{"compound": "SnMg", "space_group": "Fm-3m", "method": "LDA", "remark": "doubtful: the cell is unstable against strain in DFT", "C11 [GPa]": 106.1, "C12 [GPa]": 13.68, "C44 [GPa]": -15.10}
{"compound": "Ge2CO2", "space_group": "I-4m2", "method": "PBE+D3(BJ)", "C11 [GPa]": 317.8, "C12 [GPa]": 2.19, "C13 [GPa]": 32.13, "C33 [GPa]": 40.62}
{"compound": "ScNiP", "space_group": "F-43m", "method": "CHGNet 0.3.0 (machine-learned potential)", "C11 [GPa]": 190.2, "C12 [GPa]": 141.2, "C44 [GPa]": -12.09}
{"compound": "WNbCSi", "space_group": "R3m", "method": "PET-OMAD-S (machine-learned potential)", "C11 [GPa]": 208.2, "C12 [GPa]": 146.6, "C13 [GPa]": 201.9, "C33 [GPa]": 332.1, "C44 [GPa]": -39.39}
{"compound": "CoRu3Si8", "space_group": "Pm-3m", "method": "SevenNet-l3i5 (machine-learned potential)", "C11 [GPa]": 136.2, "C12 [GPa]": 151.3, "C44 [GPa]": 12.43}
{"compound": "Ni5Cu3Al4", "space_group": "P3m1", "method": "SevenNet-0 (machine-learned potential)", "C11 [GPa]": 232.6, "C12 [GPa]": 131.8, "C13 [GPa]": 105.7, "C33 [GPa]": 265.6, "C44 [GPa]": 27.31}
{"compound": "gallium nitride", "space_group": "P63/mmc", "method": "rev-vdW-DF2", "C11 [GPa]": 336.2, "C12 [GPa]": 215.1, "C13 [GPa]": 1.14, "C33 [GPa]": 18.82, "C44 [GPa]": -2.41}
{"compound": "TiO2", "space_group": "P42/mnm", "system": "on the lattice of SnO2", "method": "PBEsol", "remark": "doubtful", "C11 [GPa]": 145.6, "C12 [GPa]": 33.72, "Poisson's ratio ν_H in the Hill approximation": 0.181, "polycrystalline longitudinal sound velocity [km/s]": 7.451, "lab value": "unstrained TiO2 (rutile, P42/mnm): C11 273 GPa (single crystal, 293 K), C12 176 GPa (single crystal, 293 K), Poisson's ratio 0.27, longitudinal speed of sound 9.15 km/s (polycrystal)"}
{"compound": "Zn6GaBi", "space_group": "R-3m", "method": "PET-OMat-S (machine-learned potential)", "C11 [GPa]": 64.40, "C12 [GPa]": 45.07, "C13 [GPa]": 42.22, "C33 [GPa]": 51.80, "C44 [GPa]": -4.89}
{"compound": "ZnGeSn2P4", "space_group": "I-4", "method": "PET-MAD-S 1.6 (machine-learned potential)", "C11 [GPa]": 94.51, "C12 [GPa]": 44.43, "C13 [GPa]": 41.19, "C33 [GPa]": 37.27, "C44 [GPa]": 25.48}
{"compound": "cobalt", "space_group": "Im-3m", "method": "PBE", "remark": "doubtful: the cell is unstable against strain in DFT", "C11 [GPa]": 193.7, "C12 [GPa]": 212.0, "C44 [GPa]": 139.6}
{"compound": "Mg2AuGe", "space_group": "F-43m", "method": "PET-OMat-S (machine-learned potential)", "C11 [GPa]": 42.14, "C12 [GPa]": 74.50, "C44 [GPa]": 14.21}